First-principles data

HfNi4Ga [F-43m] | r2SCAN meta-GGA | shear modulus 72 GPa | Young's modulus 193 GPa
TaW<sub>8</sub>Pt intermetallic [P4/nmm, no. 129] | r2SCAN meta-GGA | shear modulus 139 GPa | Young's modulus 362 GPa
zirconium niobium germanide (Zr<sub>2</sub>NbGe<sub>2</sub>) [P4/mbm, no. 127] | r2SCAN meta-GGA | shear modulus 97 GPa | Young's modulus 240 GPa
niobium copper aluminum silicide (NbCuAlSi) [Pmmm, no. 47] | r2SCAN meta-GGA | shear modulus 69 GPa | Young's modulus 181 GPa
Ag2 Ba1 Ge1 S4 [I222, no. 23] | r2SCAN+rVV10 | shear modulus 19 GPa | Young's modulus 51 GPa
antiperovskite Na<sub>3</sub>OCl | r2SCAN meta-GGA | shear modulus 26 GPa | Young's modulus 63 GPa
CaO [P4/mmm] | r2SCAN meta-GGA | shear modulus 66 GPa | Young's modulus 163 GPa; vs expt.: CaO (Fm-3m): Young's modulus 181 GPa (polycrystal, 273 K); CaO (lime, Fm-3m): shear modulus 76.1 GPa (ultrasonic)
strontium yttrium iron oxide (Sr<sub>2</sub>YFe<sub>3</sub>O<sub>8</sub>) [P4/mmm, no. 123] | r2SCAN+U | shear modulus 73 GPa | Young's modulus 189 GPa
Ca2 Li2 Mg2 Sn2 Te7 [R-3m, no. 166] | r2SCAN meta-GGA | shear modulus 24 GPa | Young's modulus 61 GPa
Cu5 F2 Li1 Na4 O6 [P2<sub>1</sub>/m, no. 11] | r2SCAN meta-GGA | shear modulus 36 GPa | Young's modulus 90 GPa
Ge9 Hf2 O24 Pb1 [P-31m, no. 162] | r2SCAN meta-GGA | shear modulus 125 GPa | Young's modulus 317 GPa
magnesium hafnium niobium nitride (Mg<sub>3</sub>Hf<sub>4</sub>NbN<sub>8</sub>) [P-4m2, no. 115] | r2SCAN meta-GGA | shear modulus 176 GPa | Young's modulus 423 GPa
lithium silver tungsten oxide (LiAg<sub>3</sub>W<sub>2</sub>O<sub>8</sub>) [Pnnm, no. 58] | r2SCAN+U | shear modulus 22 GPa | Young's modulus 60 GPa
PdHf2Te4 [P-3m1] | r2SCAN+rVV10 | shear modulus 24 GPa | Young's modulus 60 GPa
Be1 F4 Lu1 O4 P1 Zn1 [I-4m2, no. 119] | r2SCAN meta-GGA | shear modulus 51 GPa | Young's modulus 136 GPa
Mg4In2N [I41/amd] | r2SCAN meta-GGA | shear modulus 49 GPa | Young's modulus 119 GPa
As5 O25 Ta4 V1 [P4/n, no. 85] | r2SCAN+D4 | shear modulus 64 GPa | Young's modulus 151 GPa
HfCoP [Pnma] | r2SCAN meta-GGA | shear modulus 131 GPa | Young's modulus 329 GPa
As1 Cs1 Ge5 La12 O13 Zn6 [P2<sub>1</sub>/m, no. 11] | r2SCAN meta-GGA | shear modulus 46 GPa | Young's modulus 117 GPa
F24 In3 Li2 Na1 Rh4 [R-3, no. 148] | r2SCAN meta-GGA | shear modulus 25 GPa | Young's modulus 64 GPa
ordered Cs<sub>0.5</sub>Rb<sub>0.5</sub>Te [Pmc2<sub>1</sub>, no. 26] | r2SCAN+rVV10 | shear modulus 10 GPa | Young's modulus 25 GPa
TlInS<sub>2</sub>-III [P6<sub>3</sub>/mmc, no. 194] | r2SCAN+rVV10 | shear modulus 27 GPa | Young's modulus 70 GPa
lithium calcium molybdenum oxide (Li<sub>4</sub>CaMo<sub>3</sub>O<sub>12</sub>) [P2/c, no. 13] | r2SCAN meta-GGA | shear modulus 42 GPa | Young's modulus 106 GPa
actinium thorium niobium oxide (AcTh<sub>2</sub>NbO<sub>8</sub>) [I-42m, no. 121] | r2SCAN meta-GGA | shear modulus 40 GPa | Young's modulus 107 GPa
HfRh<sub>3</sub> intermetallic [Pm-3m, no. 221] | r2SCAN meta-GGA | shear modulus 126 GPa | Young's modulus 321 GPa
C2 Hf1 N10 Sc6 [C2/m, no. 12] | r2SCAN meta-GGA | shear modulus 62 GPa | Young's modulus 163 GPa
manganese titanium oxide (Mn<sub>2</sub>TiO<sub>6</sub>) [P4<sub>2</sub>/mnm, no. 136] | r2SCAN meta-GGA | shear modulus 122 GPa | Young's modulus 315 GPa
Ti2C [P-3m1] | r2SCAN meta-GGA | shear modulus 54 GPa | Young's modulus 143 GPa
Ca2 F2 Mg1 O22 Si8 V4 [C2/m, no. 12] | r2SCAN+U | shear modulus 54 GPa | Young's modulus 132 GPa
hafnium zirconium nitride (HfZr<sub>2</sub>N<sub>2</sub>) [R-3m, no. 166] | r2SCAN meta-GGA | shear modulus 111 GPa | Young's modulus 282 GPa
Rb2Rh4SiAs3 [Amm2] | r2SCAN meta-GGA | shear modulus 33 GPa | Young's modulus 81 GPa
MoAg<sub>55</sub>Al<sub>8</sub> intermetallic [P4/mmm, no. 123] | r2SCAN meta-GGA | shear modulus 30 GPa | Young's modulus 82 GPa